[rev-vdW-DF2] Pt_4 on clean monoclinic HfO₂(1̄11), lowest form found, unreacted with the surface (remark: the same calculation in r2SCAN+rVV10 missed its lab check; the program warned about an electronic state): binding energy per atom relative to free atoms (positive = bound) = 4.28 eV
[rev-vdW-DF2] supported Pt_2 cluster on a single layer of MoS₂, lowest form found, unreacted with the surface (remark: the same calculation in r2SCAN+rVV10 missed its lab check; the program warned about an electronic state): binding energy per atom relative to free atoms (positive = bound) = 3.23 eV
[HSE06+D3(BJ)//r²SCAN+rVV10] Mo2/(OH + H)/Si(100)-(2×1) (one pair on each dimer, all OH on the same side of the row), lowest form found, including any reaction with the surface (remark: the same calculation in r2SCAN+rVV10 missed its lab check; an atom lies within the surface; it reacts with the surface, and a lower structure may well be missing): binding energy per atom relative to free atoms (positive = bound) = 3.33 eV
[GGA-PBEsol] cluster of 6 Sn atoms on the clean β-Mo₂N(001) surface, lowest form found, unreacted with the surface (remark: the same calculation in r2SCAN+rVV10 missed its lab check; the program warned about an electronic state): binding energy per atom relative to free atoms (positive = bound) = 4.41 eV
[r²SCAN+rVV10 in VASP] a 4-atom Ir cluster on graphene, lowest form found, unreacted with the surface (remark: this method missed its lab check): binding energy per atom relative to free atoms (positive = bound) = 3.69 eV
[r²SCAN+rVV10 in VASP] Ag_4/1T-HfS₂ (monolayer), lowest form found, unreacted with the surface (remark: this method missed its lab check): binding energy per atom relative to free atoms (positive = bound) = 1.91 eV
[HSE06+D3(BJ)//r²SCAN+rVV10] Cu_2 adsorbed on Si₀.₅Ge₀.₅(100)-(2×1) with two H atoms per surface dimer, one at each end, lowest form found, unreacted with the surface (remark: the same calculation in r2SCAN+rVV10 missed its lab check; rests on an intact structure that is metastable against reacting with the surface): binding energy per atom relative to free atoms (positive = bound) = 2.10 eV
[GGA-PBEsol] clean W-terminated WC(0001) surface with an adsorbed Pt_6 cluster, lowest form found, unreacted with the surface (remark: the same calculation in r2SCAN+rVV10 missed its lab check; a larger cell may hold a lower, longer shape; the program warned about an electronic state): binding energy per atom relative to free atoms (positive = bound) = 7.15 eV
[rev-vdW-DF2] Nb_4/h-BN monolayer, lowest form found, unreacted with the surface (remark: the same calculation in r2SCAN+rVV10 missed its lab check; the program warned about an electronic state): binding energy per atom relative to free atoms (positive = bound) = 4.29 eV
[GGA-PBEsol] a 3-atom Pt cluster on bare TaC(100), lowest form found, unreacted with the surface (remark: the same calculation in r2SCAN+rVV10 missed its lab check; the program warned about an electronic state): binding energy per atom relative to free atoms (positive = bound) = 5.90 eV
[rev-vdW-DF2] supported Nb_4 cluster on a single layer of WSe₂, lowest form found, unreacted with the surface (remark: the same calculation in r2SCAN+rVV10 missed its lab check; the program warned about an electronic state): binding energy per atom relative to free atoms (positive = bound) = 4.45 eV
[GGA-PBEsol] adsorbed Nb cluster of size n = 3 on Ru(0001), lowest form found, unreacted with the surface (remark: the same calculation in r2SCAN+rVV10 missed its lab check; the program warned about an electronic state): binding energy per atom relative to free atoms (positive = bound) = 7.58 eV